DFT results

compound	symmetry	case	functional	remark	result
gaseous AuF3	-	name: gold trifluoride	ωB97M-V//ωB97X-D3(BJ)	-	2S+1 (ground state) 1
cubic CaAl2	Fd-3m, no. 227	O interstitial defect	PBEsol + defect scattering theory	not checked against measurements	specific residual resistivity (dilute limit) 11.8 μΩ cm per at.%
polar orthorhombic (Pca21) HfO2 with Ce on 6.25% of the cation sites	-	zero external stress, random alloy modelled by one Hf30Ce2O64 SQS	r2SCAN+rVV10	-	Q_Bader(Ce), mean 2.41 e; Q_Bader(Hf), mean 2.73 e; Q_Bader(O), mean -1.36 e
reaction Zn(iPr-amd)* → Zn* + iPr-amd* on Co(0001)	-	iPr-amd: N,N'-diisopropylacetamidinate	RPBE//rev-vdW-DF2	this method puts whole depositions too far uphill	ΔEr (each adsorbed species calculated separately) -0.06 eV
pair of neutral Pd and Lu atoms in vacuum	-	projectile: Pd, target: Lu at rest, energy: lab frame, scattering: classical, potential: repulsive part, state: lowest found	scalar-relativistic r2SCAN	not checked against measurements	nuclear stopping cross section at 161 eV 361 eV Å²; nuclear stopping cross section at 482 eV 725 eV Å²; nuclear stopping cross section at 1608 eV 1440 eV Å²; nuclear stopping cross section at 4825 eV 2460 eV Å²
gas-phase reaction in which HCl adds oxidatively to the acetylacetonato complex Ir(acac)(CO)2 to produce IrH(acac)Cl(CO)2	-	acac: acetylacetonate	transition-state theory with Eckart tunneling on PW6B95-D3(BJ)//ωB97X-D3(BJ)	the same calculation in ωB97M-V missed its lab check on rates; may be far slower at low pressure	log10 k_HPL at 100 °C (k in cm³/molecule/s) -24.8; log10 k_HPL at 200 °C (k in cm³/molecule/s) -22.3; log10 k_HPL at 300 °C (k in cm³/molecule/s) -20.6; log10 k_HPL at 400 °C (k in cm³/molecule/s) -19.5
CH4(ads) on clean Pd(111)	-	molecular adsorption, coverage 0.95 nm⁻²	r2SCAN+rVV10	-	total Bader charge summed over the adsorbate atoms, net of nuclear charge 0.00 e; adsorbate-induced work-function shift, Δφ -0.21 eV
TiSi	Pnma	free-standing 0.5 nm thick (001) film, 8 atomic layers, both faces Si/Ti-terminated and cut 1.13 Å above the next Si/Ti layer, 300 K, current along [100]	PBEsol on rescaled r2SCAN geometries	not checked against measurements	G_ball/W (ΔEF = -0.2 eV) 2.01 G₀/nm; G_ball/W (ΔEF = -0.1 eV) 2.07 G₀/nm; G_ball/W (ΔEF = +0.1 eV) 2.95 G₀/nm; G_ball/W (ΔEF = +0.2 eV) 2.77 G₀/nm
Si-doped polar orthorhombic (Pca2_1) HfO2 with Si on 3.12% of the cation sites and uncompensated vacancies on 3.12% of the O sites	-	mechanically free, single Hf31SiO62 SQS, monodomain, long axis as 1, polarization as 3, sign of P taken from the fluorite reference	r2SCAN+rVV10	not checked against measurements	C44 95 GPa; C55 92 GPa; C66 129 GPa
O⁻ + CHF2 dissociation channel of isolated CHF2O⁻	-	parent molecule: difluoromethoxy radical	ωB97M-V//ωB97X-D3(BJ)	not checked against measurements	D(0 K) 6.54 eV
a-InGaZnO (In:Ga:Zn = 2:1:1)	-	In atom (bonded to 6 O; to 5 O without the defect; 3.69 Å from the defect) at interstitial H (charge +1; as a hydroxyl; nearest metals Zn at 2.4 Å, In at 2.6 Å, Zn at 2.6 Å, Ga at 2.7 Å and In at 2.8 Å)	DFT-r2SCAN	such values missed their lab check, which had only other elements; a learned potential made the glass; includes a lasting rearrangement of the glass	QCC C_Q for In-115 216 MHz; EFG asymmetry parameter η 0.79
the first transition state in the aqueous cleavage of the Si-N bond of Si(NHSiH3)F2-NHSiH3 (a cluster model of silicon nitride) by HF2⁻	-	3 further explicit waters, etchant at 1 mol/L, associative path; at this point: Si-F forms	ωB97M-V/SMD//B3LYP-D4	-	Wiberg bond index of the Si–N bond to the leaving group 0.82; intrinsic atomic orbital partial charge on the central silicon atom 1.95 e; IAO-derived partial atomic charge on the N being displaced -1.21 e; forming-bond Si–F Wiberg index 0.06